Simulation summary

DFT (PBEsol) run on zinc-blende BeS in F-43m finished: volume = 14.2 Å^3/atom
SevenNet-0 (machine-learned potential) run on LuCoSi in P4/nmm, no. 129 finished: volume = 16.7 Å^3/atom
DFT (PBEsol) run on Nb4Mo in I4/m finished: volume = 17.0 Å^3/atom
SCAN run on MgZrIrIn in F-43m, no. 216 finished: volume = 17.6 Å^3/atom
HSE06+D3 run on Y2H2SeS3 in Pm, no. 6 finished: volume = 22.5 Å^3/atom
HSE12 run on Sr2Zn4AlInSi2 in C2 finished: volume = 20.7 Å^3/atom
DFT (PBEsol) run on Sr3P2 in P-3m1, no. 164 finished: volume = 29.6 Å^3/atom
rev-vdW-DF2 run on LaPtI in P-3m1 finished: volume = 33.1 Å^3/atom
PET-MAD-S 1.6+D3(BJ) (machine-learned potential) run on AlGa2N3 in Imm2, no. 44 finished: volume = 11.0 Å^3/atom
HSE06 hybrid DFT run on Sr2Zn2Al in Immm, no. 71 finished: volume = 27.2 Å^3/atom
PET-MAD-S 1.6 (machine-learned potential) run on Zn4Cd2Te5Se in Cm, no. 8 finished: volume = 29.6 Å^3/atom
HSE06 hybrid DFT run on Ba2Pb2As2O in I4/mmm, no. 139 finished: volume = 29.2 Å^3/atom